Simulation summary

Q: What does DFT (r2SCAN) give for an O atom (bonded to 1 In, 1 Ga and 1 Zn; 2.74 Å from the defect) at interstitial H (charge -1; as H on metal; nearest metals Zn at 1.6 Å, Zn at 1.7 Å, Zn at 3.0 Å, Ga at 3.1 Å and Zn at 3.2 Å) in amorphous InGaZnO4 (remark: not checked against measurements; a learned potential made the glass; usually not the lowest form at this charge; without the cell's charged background, about 0.2 eV higher per unit of positive charge; with the core hole its sign may differ)?
A: The ΔEB(O 1s, initial state) with respect to the pristine-film O average is -0.55 eV and the O 1s BE shift (initial state only, same atom, defective minus pristine) is -0.36 eV.

Task: estimate the DFT (r2SCAN) result for an O atom (bonded to 3 In and 1 Zn; 2.84 Å from the defect) at an O vacancy (charge +2; the missing O was bonded to 1 In, 1 Ga and 2 Zn; nearest metals Zn at 1.7 Å, Zn at 2.1 Å, Ga at 2.3 Å, In at 2.7 Å and Zn at 3.1 Å) in amorphous In-Ga-Zn oxide (In:Ga:Zn = 1:1:4) (remark: not checked against measurements; a learned potential made the glass; without the cell's charged background, about 0.2 eV higher per unit of positive charge; with the core hole its sign may differ).
Answer: ΔEB(O 1s, initial state) with respect to the pristine-film O average -0.04 eV and O 1s BE shift (initial state only, same atom, defective minus pristine) 0.17 eV

Q: What does DFT (r2SCAN) give for an O atom (bonded to 2 In and 1 Ga; 3.80 Å from the defect) at an O vacancy holding one H (charge -1; as H on metal; the missing O was bonded to 2 In and 1 Zn; nearest metals Ga at 1.1 Å, Zn at 1.8 Å, Zn at 2.0 Å, In at 3.3 Å and Zn at 3.4 Å) in amorphous indium gallium zinc oxide with an atomic ratio of In:Ga:Zn = 3:1:1 (remark: not checked against measurements; a learned potential made the glass; it may ionize in a larger cell; metals trap two of the electrons, and in HSE06 such forms are almost never as stable as charge +1; without the cell's charged background, about 0.2 eV higher per unit of positive charge; with the core hole its sign may differ)?
A: The ΔEB(O 1s, initial state) with respect to the pristine-film O average is -0.71 eV and the O 1s BE shift (initial state only, same atom, defective minus pristine) is -0.16 eV.

Q: What does DFT (r2SCAN) give for an O atom (bonded to 1 Ga and 2 Zn; 3.77 Å from the defect) at interstitial H (charge +1; as a hydroxyl; nearest metals In at 2.6 Å, In at 2.7 Å, Zn at 2.9 Å, In at 3.2 Å and In at 3.3 Å) in amorphous indium gallium zinc oxide with an atomic ratio of In:Ga:Zn = 4:2:3 (remark: not checked against measurements; a learned potential made the glass; without the cell's charged background, about 0.2 eV higher per unit of positive charge; with the core hole its sign may differ)?
A: The ΔEB(O 1s, initial state) with respect to the pristine-film O average is -0.15 eV and the O 1s BE shift (initial state only, same atom, defective minus pristine) is 0.26 eV.

Q: What does DFT (r2SCAN) give for an O atom (bonded to 1 In and 3 Zn; 3.57 Å from the defect) at an O vacancy holding two H (charge +2; as one H on metal and a hydroxyl; the missing O was bonded to 2 In and 1 Ga; nearest metals Ga at 1.7 Å, In at 2.1 Å, Zn at 3.2 Å, In at 3.3 Å and Zn at 3.4 Å) in amorphous In-Ga-Zn oxide (In:Ga:Zn = 5:1:6) (remark: not checked against measurements; a learned potential made the glass; without the cell's charged background, about 0.2 eV higher per unit of positive charge; with the core hole its sign may differ)?
A: The ΔEB(O 1s, initial state) with respect to the pristine-film O average is 0.18 eV and the O 1s BE shift (initial state only, same atom, defective minus pristine) is 0.12 eV.

Q: What does DFT (r2SCAN) give for an O atom (bonded to 2 In and 1 Zn; 3.89 Å from the defect) at an O vacancy holding one H (charge +1; as H on metal; the missing O was bonded to 3 In; nearest metals In at 2.0 Å, In at 2.1 Å, In at 2.8 Å, In at 3.3 Å and In at 3.7 Å) in a-InZnO (In:Zn = 2:1) (remark: not checked against measurements; a learned potential made the glass; without the cell's charged background, about 0.2 eV higher per unit of positive charge; with the core hole its sign may differ)?
A: The ΔEB(O 1s, initial state) with respect to the pristine-film O average is -0.40 eV and the O 1s BE shift (initial state only, same atom, defective minus pristine) is 0.06 eV.

Q: What does DFT (r2SCAN) give for an O atom (bonded to 1 In and 3 Zn; 3.07 Å from the defect) at interstitial H (charge -1; as H on metal; nearest metals Zn at 1.6 Å, Zn at 1.7 Å, Zn at 2.7 Å, Zn at 2.7 Å and Zn at 2.8 Å) in amorphous In-Zn oxide (In:Zn = 1:5) (remark: not checked against measurements; a learned potential made the glass; usually not the lowest form at this charge; without the cell's charged background, about 0.2 eV higher per unit of positive charge; with the core hole its sign may differ)?
A: The ΔEB(O 1s, initial state) with respect to the pristine-film O average is 0.17 eV and the O 1s BE shift (initial state only, same atom, defective minus pristine) is -0.02 eV.

Task: estimate the DFT (r2SCAN) result for an O atom (bonded to 4 Zn; 2.65 Å from the defect) at an O vacancy holding one H (charge -1; as H on metal; the missing O was bonded to 1 In and 3 Zn; nearest metals Zn at 1.5 Å, Zn at 1.7 Å, Zn at 1.8 Å, Zn at 2.6 Å and Zn at 2.9 Å) in a-InZnO (In:Zn = 1:3) (remark: not checked against measurements; a learned potential made the glass; metals trap two of the electrons, and in HSE06 such forms are almost never as stable as charge +1; without the cell's charged background, about 0.2 eV higher per unit of positive charge; with the core hole its sign may differ).
Answer: ΔEB(O 1s, initial state) with respect to the pristine-film O average 0.29 eV and O 1s BE shift (initial state only, same atom, defective minus pristine) 0.35 eV

Q: What does DFT (r2SCAN) give for an O atom (bonded to 1 Ga and 2 Zn; 2.59 Å from the defect) at an O vacancy (charge 0; the missing O was bonded to 1 In, 1 Ga and 2 Zn; nearest metals In at 1.5 Å, Ga at 1.8 Å, Zn at 1.8 Å, Zn at 2.8 Å and Ga at 3.7 Å) in amorphous In-Ga-Zn oxide (In:Ga:Zn = 2:1:1) (remark: not checked against measurements; a learned potential made the glass; with the core hole its sign may differ)?
A: The ΔEB(O 1s, initial state) with respect to the pristine-film O average is -0.49 eV and the O 1s BE shift (initial state only, same atom, defective minus pristine) is 0.42 eV.

Q: What does DFT (r2SCAN) give for an O atom (bonded to 2 In, 1 Ga and 1 Zn; to 3 In and 1 Zn without the defect; 2.96 Å from the defect) at interstitial H (charge -1; as a hydroxyl; nearest metals Zn at 2.4 Å, Ga at 2.5 Å, Ga at 2.6 Å, In at 2.8 Å and Ga at 2.8 Å) in amorphous indium gallium zinc oxide with an atomic ratio of In:Ga:Zn = 2:1:2 (remark: not checked against measurements; a learned potential made the glass; the structure isn't a minimum in HSE06; it may ionize in a larger cell; metals trap two of the electrons, and in HSE06 such forms are almost never as stable as charge +1; includes a lasting rearrangement of the glass; without the cell's charged background, about 0.2 eV higher per unit of positive charge; with the core hole its sign may differ)?
A: The ΔEB(O 1s, initial state) with respect to the pristine-film O average is -0.31 eV and the O 1s BE shift (initial state only, same atom, defective minus pristine) is 0.01 eV.

Q: What does DFT (r2SCAN) give for an O atom (of a hydroxyl; neighbours In at 2.18 Å (which has 6 O), In at 2.23 Å (5 O), In at 2.36 Å (6 O); H at 0.984 Å; 0.98 Å from the defect) at interstitial H (charge +1; as a hydroxyl; nearest metals In at 2.5 Å, In at 2.6 Å, In at 2.9 Å, In at 3.1 Å and In at 3.3 Å) in In2O3 with an amorphous structure (remark: not checked against measurements; a learned potential made the glass; the structure isn't a minimum in HSE06; without the cell's charged background, about 0.2 eV higher per unit of positive charge; with the core hole its sign may differ)?
A: The ΔEB(O 1s, initial state) with respect to the pristine-film O average is 1.27 eV and the O 1s BE shift (initial state only, same atom, defective minus pristine) is 1.76 eV.

Task: estimate the DFT (r2SCAN) result for an O atom (bonded to 1 Ga and 2 Zn; 3.81 Å from the defect) at interstitial H (charge -1; as H on metal; nearest metals Zn at 1.6 Å, Zn at 1.6 Å, In at 2.7 Å, Zn at 3.1 Å and Zn at 3.2 Å) in amorphous In-Ga-Zn oxide (In:Ga:Zn = 1:3:6) (remark: not checked against measurements; a learned potential made the glass; usually not the lowest form at this charge; includes a lasting rearrangement of the glass; without the cell's charged background, about 0.2 eV higher per unit of positive charge; with the core hole its sign may differ).
Answer: ΔEB(O 1s, initial state) with respect to the pristine-film O average -0.52 eV and O 1s BE shift (initial state only, same atom, defective minus pristine) -0.08 eV